Relaxed structures from a DFT study of P on N's site at the threading screw (c-type) dislocation in AlN (P63mc)

They can include metastable forms and reference structures, such as a clean host or a free molecule. Learned potentials proposed many of the starting structures, and made any amorphous part.

The defect in the dipole's cell (Al336N335P), relaxed in r2SCAN:
672
Lattice="17.0646 -18.8737 2.4891 20.2065 18.8737 -2.4891 0 0 9.9566" pbc="T T T"
N 26.64 11.683 -1.418
N 17.38 11.671 -1.331
N 15.846 14.322 -1.32
N 20.459 11.692 -1.206
N 23.551 11.694 -1.236
N 18.91 14.403 -1.103
N 22.005 14.402 -1.051
Al 14.236 9.887 -1.022
Al 26.665 9.882 -0.872
Al 15.805 7.223 -0.823
Al 17.355 9.882 -0.765
Al 15.8 12.536 -0.825
N 20.448 17.106 -0.799
Al 25.115 7.192 -0.743
Al 20.454 9.888 -0.653
Al 23.559 9.889 -0.689
Al 25.116 12.579 -0.675
Al 17.351 4.508 -0.553
Al 18.903 7.192 -0.645
Al 22.009 7.192 -0.619
Al 18.9 12.583 -0.625
Al 22.007 12.584 -0.575
Al 20.457 4.501 -0.462
Al 23.574 4.496 -0.516
Al 17.338 15.269 -0.519
Al 20.451 15.276 -0.392
Al 18.908 1.817 -0.226
Al 22.022 1.813 -0.216
N 4.919 4.491 -0.108
N 31.179 1.852 -0.011
Al 23.534 -0.873 0.122
Al 1.797 0.88 0.086
Al 4.897 0.878 0.088
Al 35.95 0.876 0.132
N 7.985 4.609 0.094
Al 14.115 -0.909 0.203
Al 7.944 0.92 0.248
N 9.337 2.069 0.172
N 32.824 4.511 0.21
Al 26.574 -0.924 0.306
Al 32.752 0.915 0.256
N 9.604 7.204 0.4
Al 15.76 -3.558 0.5
Al 25.085 -3.59 0.532
Al 6.461 3.585 0.48
N 11.164 9.892 0.543
N 11.065 -4.498 0.601
N 11.162 4.502 0.587
N 29.789 -4.503 0.671
Al 29.696 -1.501 0.738
Al 11.068 1.495 0.672
N 29.706 4.5 0.683
Al 12.663 -3.522 0.826
Al 7.986 6.344 0.805
N 12.714 7.204 0.759
Al 26.606 -6.344 0.895
Al 31.304 3.522 0.898
Al 9.453 3.767 0.881
N 28.184 7.192 0.881
N 14.263 9.9 0.879
Al 28.077 -3.769 0.954
N 12.875 1.963 1.041
N 26.629 9.878 1.026
N 7.975 -4.486 1.055
N 31.505 -1.962 1.104
N 26.619 4.488 1.127
N 14.284 4.555 1.098
N 15.82 7.212 1.077
N 17.364 9.901 1.133
N 15.807 12.601 1.069
Al 11.127 -6.282 1.179
N 9.56 -1.739 1.222
Al 11.123 6.302 1.166
N 25.081 7.189 1.152
N 20.451 9.896 1.247
N 23.54 9.897 1.21
N 25.089 12.596 1.226
Al 9.562 -8.988 1.32
Al 29.744 -6.298 1.27
N 4.899 -4.476 1.345
N 28.196 1.736 1.288
N 17.349 4.477 1.346
Al 29.775 6.279 1.282
N 18.903 7.185 1.254
N 21.995 7.187 1.282
Al 12.678 8.997 1.317
N 18.905 12.607 1.274
N 21.997 12.602 1.325
N 20.445 4.477 1.439
N 23.544 4.479 1.387
N 17.348 15.311 1.371
Al 9.562 -3.619 1.511
N 6.427 -1.777 1.527
Al 28.216 8.982 1.467
Al 14.223 11.689 1.474
N 20.447 15.302 1.506
Al 8.013 -6.3 1.552
Al 31.332 -3.679 1.632
N 34.401 -1.748 1.629
N 15.771 1.753 1.584
N 25.068 1.779 1.575
Al 28.205 3.617 1.584
Al 12.706 3.683 1.559
Al 14.24 6.345 1.576
Al 26.659 6.298 1.64
Al 15.79 9.007 1.621
N 3.348 -1.771 1.666
N 18.883 1.774 1.675
N 21.989 1.775 1.685
Al 25.103 8.984 1.719
Al 17.34 11.69 1.747
Al 26.65 11.652 1.666
Al 15.763 14.388 1.734
Al 17.337 6.299 1.815
Al 18.895 8.99 1.8
Al 22 8.99 1.836
Al 23.553 11.684 1.842
Al 6.466 -3.611 1.915
Al 15.775 3.611 1.917
Al 20.446 6.295 1.915
Al 23.553 6.296 1.864
Al 20.445 11.687 1.87
N 17.304 -0.921 1.996
N 20.43 -0.915 1.989
N 23.537 -0.922 2.026
N 1.793 0.921 1.986
N 4.9 0.926 1.994
N 35.94 0.928 2.027
Al 25.108 3.612 1.969
Al 18.881 14.383 1.973
Al 21.998 14.378 2.026
Al 3.356 -3.602 2.074
N 14.092 -0.968 2.123
N 7.95 0.934 2.113
Al 18.886 3.606 2.079
Al 21.997 3.605 2.095
Al 7.884 -0.892 2.222
N 26.579 -0.936 2.17
Al 32.768 -0.949 2.246
Al 10.672 -0.721 2.201
Al 14.137 0.953 2.192
N 32.729 0.971 2.175
N 18.865 -14.389 2.327
N 18.874 -3.6 2.266
N 21.997 -3.598 2.285
Al 4.891 -0.915 2.335
Al 29.305 0.715 2.267
Al 17.319 0.918 2.341
Al 26.52 0.891 2.278
Al 20.433 17.067 2.271
N 15.734 -14.39 2.421
N 20.461 -6.269 2.441
N 15.746 -3.602 2.394
N 25.105 -3.616 2.438
Al 1.796 -0.912 2.373
Al 35.951 -0.912 2.372
Al 20.434 0.918 2.375
Al 23.53 0.918 2.368
N 10.978 0.994 2.432
N 6.481 3.61 2.384
N 17.307 -11.729 2.509
N 20.43 -11.719 2.48
N 18.874 -8.989 2.499
N 22.015 -8.964 2.545
N 17.291 -6.273 2.49
N 23.554 -6.297 2.54
N 29.606 -1.002 2.499
N 23.528 -11.652 2.602
N 15.732 -8.986 2.621
N 14.193 -11.678 2.689
N 25.114 -8.995 2.736
N 14.201 -6.333 2.693
N 12.634 -3.677 2.731
Al 15.74 -1.754 2.734
Al 18.872 -1.769 2.671
Al 21.984 -1.769 2.691
Al 3.349 1.776 2.672
N 9.559 3.691 2.74
N 8.036 6.319 2.705
N 26.652 -6.323 2.794
N 28.18 -3.696 2.813
Al 25.066 -1.781 2.821
Al 6.438 1.776 2.773
Al 34.376 1.758 2.777
N 31.275 3.677 2.803
Al 17.311 -15.303 2.872
Al 20.42 -15.304 2.853
N 12.628 -8.989 2.886
Al 20.437 -4.457 2.924
N 9.617 8.983 2.881
Al 14.198 -15.306 3.039
Al 18.874 -12.614 3.042
N 11.068 -11.678 2.993
Al 20.462 -9.909 3.024
Al 18.882 -7.145 2.993
Al 17.323 -4.458 2.976
Al 23.537 -4.478 3.006
Al 9.496 1.846 3.043
Al 4.914 4.47 2.964
Al 15.758 -12.613 3.136
Al 21.982 -12.604 3.082
Al 17.296 -9.922 3.059
Al 21.988 -7.171 3.11
N 11.079 -6.299 3.08
Al 28.123 -1.851 3.109
N 11.166 6.277 3.066
Al 23.53 -9.874 3.225
N 9.525 -8.987 3.217
Al 15.783 -7.198 3.203
N 29.782 -6.278 3.171
Al 14.24 -4.532 3.178
Al 7.982 4.516 3.225
Al 32.881 4.529 3.248
N 29.728 6.3 3.183
N 12.717 8.974 3.217
Al 14.215 -9.891 3.326
Al 25.076 -7.197 3.282
Al 26.604 -4.519 3.297
Al 12.726 -1.955 3.319
Al 12.662 -12.587 3.376
N 9.421 -3.726 3.38
Al 31.362 1.953 3.383
N 28.185 8.991 3.366
N 14.266 11.677 3.371
Al 26.644 -9.879 3.473
Al 12.674 -7.199 3.477
N 7.952 -6.329 3.452
N 31.297 -3.525 3.529
N 12.675 3.526 3.456
N 28.066 3.725 3.453
N 14.255 6.275 3.47
N 26.605 6.333 3.541
Al 9.574 7.192 3.47
N 15.813 8.98 3.519
Al 11.112 -9.896 3.621
Al 28.19 -7.187 3.585
N 25.078 8.997 3.619
Al 11.132 9.89 3.623
N 17.368 11.682 3.642
N 26.632 11.672 3.566
N 15.833 14.386 3.616
Al 11.099 -4.511 3.666
Al 11.078 4.497 3.685
Al 29.741 4.51 3.749
N 17.352 6.273 3.713
N 18.908 8.978 3.699
N 21.997 8.986 3.736
N 23.547 11.7 3.742
Al 9.563 -7.207 3.837
Al 29.702 -4.494 3.768
N 6.425 -3.578 3.825
N 10.961 -1.375 3.8
N 15.791 3.569 3.807
N 20.447 6.277 3.814
N 23.534 6.282 3.766
Al 12.668 7.192 3.849
N 20.456 11.692 3.771
N 29.599 1.369 3.864
N 25.072 3.581 3.878
N 18.909 14.398 3.875
N 22.008 14.404 3.927
N 3.336 -3.574 3.973
N 18.889 3.579 3.976
N 21.985 3.578 3.993
Al 28.212 7.205 3.951
Al 14.231 9.886 3.957
N 7.902 -0.874 4.069
N 14.129 0.873 4.107
N 26.543 0.871 4.126
Al 26.658 9.879 4.109
Al 15.791 12.575 4.129
Al 7.964 -4.595 4.171
Al 9.286 -2.059 4.205
N 4.878 -0.882 4.234
N 32.754 -0.869 4.161
N 17.313 0.887 4.232
Al 14.202 4.491 4.151
Al 26.608 4.595 4.244
Al 15.78 7.194 4.154
Al 25.089 7.221 4.237
Al 17.342 9.884 4.208
N 20.465 17.104 4.173
Al 31.089 -1.766 4.326
N 1.787 -0.884 4.271
N 35.94 -0.88 4.264
N 20.431 0.89 4.273
N 23.521 0.884 4.266
Al 12.464 1.771 4.264
Al 27.925 2.055 4.269
Al 18.888 7.191 4.33
Al 20.447 9.889 4.324
Al 23.55 9.899 4.289
Al 25.115 12.583 4.303
Al 4.898 -4.503 4.424
Al 17.318 4.499 4.421
Al 21.995 7.197 4.361
Al 18.897 12.58 4.353
Al 22.005 12.586 4.404
Al 20.437 4.502 4.515
Al 23.541 4.506 4.465
Al 17.345 15.263 4.457
N 15.806 -1.808 4.628
N 18.899 -1.793 4.57
N 22.018 -1.795 4.591
Al 34.342 -1.803 4.649
N 3.378 1.798 4.572
Al 15.712 1.81 4.602
Al 20.456 15.274 4.583
Al 6.43 -1.812 4.663
N 25.155 -1.806 4.722
N 6.525 1.791 4.673
Al 18.867 1.815 4.744
Al 25.069 1.814 4.711
N 34.433 1.808 4.672
N 17.308 -15.266 4.772
N 20.425 -15.268 4.754
N 20.452 -4.474 4.821
Al 3.341 -1.81 4.75
Al 21.982 1.815 4.768
N 14.18 -15.267 4.933
N 18.877 -12.582 4.943
N 17.284 -9.926 4.94
N 20.484 -9.912 4.908
N 18.889 -7.138 4.874
N 17.333 -4.483 4.872
N 23.574 -4.497 4.91
N 9.707 1.847 4.901
N 4.957 4.458 4.865
N 15.744 -12.592 5.032
N 22.001 -12.587 4.979
N 21.997 -7.187 5.013
N 28.338 -1.856 4.967
N 23.56 -9.882 5.121
N 15.796 -7.227 5.105
N 14.268 -4.61 5.074
Al 17.351 -0.869 5.068
Al 20.453 -0.871 5.065
Al 23.572 -0.871 5.11
Al 1.816 0.878 5.064
Al 4.935 0.874 5.076
Al 35.986 0.878 5.097
N 8.068 4.502 5.116
N 32.898 4.608 5.145
Al 17.304 -17.097 5.175
N 14.198 -9.882 5.22
N 25.116 -7.201 5.179
N 26.692 -4.516 5.188
N 12.914 -2.069 5.152
Al 14.303 -0.913 5.227
Al 26.764 -0.92 5.235
Al 8.136 0.909 5.176
N 31.547 2.07 5.217
N 12.639 -12.543 5.266
Al 18.884 -8.984 5.25
Al 18.894 -3.559 5.343
Al 32.938 0.914 5.283
Al 18.871 -14.402 5.412
N 12.648 -7.202 5.378
Al 22.007 -3.563 5.36
N 9.625 7.191 5.369
Al 15.759 -14.411 5.497
Al 20.44 -11.69 5.549
N 11.08 -9.889 5.52
N 28.241 -7.201 5.483
Al 20.433 -6.261 5.509
Al 15.787 -3.579 5.456
Al 25.109 -3.576 5.528
Al 6.494 3.554 5.473
N 11.176 9.884 5.522
Al 17.317 -11.7 5.576
Al 21.981 -8.989 5.625
Al 17.352 -6.272 5.559
Al 23.544 -6.277 5.625
N 11.088 -4.5 5.565
N 11.185 4.498 5.578
N 29.725 4.505 5.649
Al 23.525 -11.678 5.689
Al 15.799 -9.015 5.704
N 9.535 -7.198 5.737
N 29.81 -4.503 5.662
Al 11.181 -1.498 5.651
Al 29.818 1.494 5.716
N 12.713 7.19 5.745
Al 14.223 -11.68 5.761
Al 25.095 -8.987 5.81
Al 14.269 -6.346 5.787
Al 9.59 3.519 5.803
Al 8.04 6.28 5.779
Al 26.646 -6.291 5.867
Al 12.799 -3.767 5.861
Al 28.211 -3.526 5.877
Al 31.434 3.764 5.933
N 28.18 7.21 5.852
N 14.269 9.882 5.855
Al 12.668 -8.993 5.958
N 9.373 -1.961 6.016
N 14.272 4.489 6.034
N 15.815 7.189 6.05
N 26.637 9.903 6.009
N 15.848 12.542 6.03
Al 11.116 -11.68 6.078
Al 11.127 -6.299 6.144
N 7.964 -4.551 6.075
N 28.011 1.962 6.081
N 26.609 4.557 6.148
N 25.077 7.214 6.137
N 17.373 9.875 6.107
N 12.688 1.743 6.202
Al 11.125 6.28 6.157
Al 29.768 6.3 6.249
N 18.907 7.179 6.231
N 20.456 9.893 6.225
N 23.542 9.907 6.189
N 25.101 12.609 6.202
Al 9.567 -8.99 6.294
Al 29.741 -6.282 6.261
N 4.899 -4.47 6.323
N 31.32 -1.738 6.267
N 17.35 4.481 6.324
N 21.997 7.187 6.261
Al 12.686 8.986 6.296
N 18.918 12.595 6.254
N 22.006 12.604 6.303
N 20.451 4.477 6.417
N 23.546 4.478 6.365
Al 28.218 8.998 6.446
Al 14.241 11.669 6.44
N 17.381 15.296 6.367
Al 9.542 -3.68 6.537
N 15.82 1.786 6.505
Al 12.687 3.621 6.49
Al 14.236 6.301 6.53
N 20.469 15.302 6.482
Al 8.008 -6.34 6.553
Al 31.311 -3.619 6.562
N 34.45 -1.777 6.552
N 6.478 -1.748 6.559
N 18.902 1.78 6.646
N 25.119 1.754 6.607
Al 28.184 3.679 6.61
Al 26.654 6.344 6.643
Al 15.793 8.988 6.594
Al 26.673 11.688 6.644
N 3.365 -1.768 6.651
N 22.009 1.776 6.669
Al 25.105 9.006 6.702
Al 17.363 11.654 6.724
Al 15.845 14.28 6.733
Al 17.34 6.298 6.793
Al 23.557 6.298 6.843
Al 18.903 8.98 6.778
Al 22.006 8.991 6.814
Al 20.458 11.683 6.849
Al 23.564 11.692 6.82
Al 6.473 -3.605 6.894
Al 15.783 3.618 6.894
Al 25.117 3.61 6.948
Al 20.451 6.294 6.893
N 17.345 -0.911 6.974
N 20.46 -0.907 6.966
N 23.588 -0.916 7.004
N 1.819 0.922 6.965
N 4.945 0.927 6.972
N 35.983 0.927 7.003
Al 18.913 14.372 6.954
Al 22.017 14.379 7.004
N 17.324 -17.072 7.074
Al 3.361 -3.599 7.056
N 14.29 -0.92 7.091
N 32.935 0.932 7.148
N 8.157 0.971 7.097
Al 18.894 3.609 7.053
Al 22.005 3.605 7.076
N 18.89 -3.577 7.245
N 26.788 -0.973 7.154
Al 8.112 -0.95 7.168
Al 30.21 -0.719 7.247
Al 11.583 0.718 7.181
Al 14.364 0.903 7.201
Al 26.749 0.948 7.224
N 18.88 -14.389 7.311
N 22.029 -3.576 7.257
Al 4.93 -0.912 7.317
Al 32.996 -0.894 7.257
Al 35.989 -0.913 7.344
Al 17.357 0.927 7.314
Al 20.473 17.065 7.256
N 15.746 -14.406 7.395
N 20.474 -6.21 7.414
N 15.751 -3.58 7.36
N 25.13 -3.613 7.423
N 11.268 -0.996 7.412
Al 1.814 -0.912 7.351
Al 20.455 0.924 7.353
Al 23.571 0.92 7.351
N 6.504 3.605 7.37
N 17.267 -11.756 7.487
N 20.493 -11.756 7.459
P 18.873 -8.988 7.474
N 22.083 -9 7.533
N 23.563 -6.295 7.523
N 17.295 -6.212 7.467
N 29.907 0.997 7.478
N 23.571 -11.693 7.589
N 15.681 -9.001 7.614
Al 3.376 1.775 7.647
N 14.2 -11.655 7.665
N 25.15 -9 7.707
N 14.217 -6.317 7.686
N 12.688 -3.69 7.72
Al 18.899 -1.752 7.652
Al 22.019 -1.755 7.665
Al 6.51 1.757 7.71
N 9.618 3.675 7.708
N 8.051 6.328 7.669
Al 17.326 -15.305 7.85
Al 20.438 -15.308 7.83
N 26.671 -6.335 7.757
N 28.241 -3.68 7.782
Al 15.803 -1.753 7.752
Al 25.141 -1.762 7.756
Al 34.448 1.775 7.8
N 31.332 3.692 7.791
N 12.601 -8.974 7.859
Al 17.317 -4.412 7.941
Al 20.469 -4.41 7.891
N 9.617 8.982 7.863
Al 14.212 -15.303 8
Al 18.882 -12.599 8
N 11.075 -11.663 7.983
N 11.081 -6.271 8.045
Al 23.552 -4.471 7.987
Al 12.751 -1.845 8.024
Al 4.927 4.459 7.95
Al 22.024 -12.655 8.057
Al 15.739 -12.647 8.103
Al 21.985 -7.18 8.069
Al 18.891 -6.907 8.145
Al 31.391 1.847 8.087
N 11.172 6.297 8.058
N 29.73 6.278 8.149
Al 17.103 -10.036 8.226
Al 20.663 -10.027 8.181
Al 23.598 -9.899 8.198
N 9.521 -8.965 8.195
Al 15.8 -7.196 8.172
N 29.789 -6.302 8.162
Al 14.266 -4.513 8.205
Al 26.635 -4.534 8.227
Al 8.012 4.528 8.155
N 12.721 8.984 8.195
Al 14.167 -9.877 8.305
Al 25.089 -7.201 8.25
Al 9.526 1.952 8.295
Al 32.908 4.515 8.276
N 28.187 8.98 8.346
N 14.271 11.673 8.341
Al 12.689 -12.538 8.365
Al 12.674 -7.185 8.449
N 7.992 -6.269 8.448
N 31.451 -3.726 8.432
N 9.572 -3.521 8.435
Al 28.154 -1.956 8.362
N 12.829 3.726 8.36
N 14.297 6.33 8.43
Al 26.662 -9.893 8.452
N 28.218 3.524 8.507
N 26.645 6.277 8.537
Al 9.576 7.194 8.455
N 15.826 8.995 8.495
Al 11.099 -9.879 8.605
Al 28.195 -7.196 8.568
Al 11.151 4.51 8.645
N 25.092 8.983 8.599
Al 11.133 9.885 8.602
Al 11.169 -4.492 8.664
Al 29.776 -4.511 8.728
Al 29.812 4.494 8.746
N 17.367 6.281 8.695
N 23.549 6.273 8.741
N 18.917 8.976 8.679
N 22.004 8.983 8.714
Al 9.578 -7.185 8.828
N 6.457 -3.562 8.785
N 29.916 -1.372 8.844
N 11.291 1.373 8.779
N 15.824 3.583 8.804
N 25.105 3.567 8.839
N 20.459 6.275 8.793
Al 12.686 7.205 8.816
Al 28.227 7.19 8.941
N 3.358 -3.572 8.954
N 14.349 0.878 9.049
N 18.913 3.58 8.953
N 22.008 3.577 8.974
Al 8.045 -4.485 9.13
N 8.118 -0.867 9.083
N 32.974 -0.873 9.105
N 26.76 0.867 9.139
Al 31.592 -2.057 9.249
Al 9.782 -1.766 9.241
N 1.818 -0.882 9.25
N 4.935 -0.879 9.209
N 35.998 -0.88 9.244
N 17.372 0.889 9.214
N 23.579 0.884 9.243
Al 12.964 2.06 9.186
Al 26.69 4.488 9.201
Al 14.285 4.597 9.151
N 20.462 0.891 9.251
Al 28.425 1.764 9.304
Al 4.929 -4.491 9.399
N 3.35 1.803 9.546
Al 6.535 -1.803 9.58
N 18.871 -1.79 9.553
N 21.99 -1.795 9.564
N 6.443 1.815 9.605
Al 15.82 1.817 9.644
Al 25.177 1.806 9.628
N 20.441 -15.269 9.73
Al 3.381 -1.807 9.721
N 15.727 -1.788 9.655
N 25.077 -1.82 9.652
Al 34.45 -1.81 9.689
N 34.361 1.8 9.701
N 17.318 -15.267 9.751
N 17.302 -4.465 9.846
N 20.439 -4.468 9.795
N 14.2 -15.265 9.905
N 18.877 -12.583 9.902
N 23.548 -4.5 9.888
N 12.546 -1.848 9.883
N 15.744 -12.59 10.005
N 22.008 -12.598 9.957
N 21.992 -7.185 9.97
N 18.875 -7.117 10.023
Al 20.433 -0.871 10.045
N 17.265 -9.92 10.097
N 20.489 -9.918 10.057
N 23.567 -9.89 10.094
N 15.759 -7.19 10.07
N 26.612 -4.615 10.123
N 14.187 -4.506 10.097
Al 17.314 -0.867 10.058
Al 17.329 -17.097 10.156
N 14.175 -9.878 10.201
N 25.094 -7.23 10.151
N 27.967 -2.075 10.195
N 12.65 -12.554 10.263
N 12.629 -7.193 10.349
Al 18.877 -3.559 10.323
Al 21.991 -3.56 10.343
Al 18.88 -14.405 10.38
Al 15.769 -14.407 10.477
N 11.073 -9.888 10.502
Al 18.879 -8.982 10.508
N 28.228 -7.207 10.471
Al 20.46 -6.241 10.517
Al 17.32 -11.736 10.585
Al 20.439 -11.733 10.555
Al 22.017 -8.967 10.619
Al 23.536 -6.281 10.592
Al 17.3 -6.241 10.566
Al 14.227 -11.678 10.749
Al 23.53 -11.683 10.66
Al 15.741 -8.973 10.699
N 9.536 -7.191 10.725
Al 25.09 -9.002 10.794
Al 14.221 -6.287 10.755
Al 12.655 -8.984 10.944
Al 11.115 -11.685 11.053
N 17.296 -17.071 12.057
